DFT results

At the r2SCAN level, the Y-Co-Sn compound Y₄CoSn₈ [Pmm2] shows a B0 of 66 GPa.
According to r2SCAN, scandium aluminum oxide (Sc₄Al₂O₉) [P2₁/c] has a B0 of 155 GPa.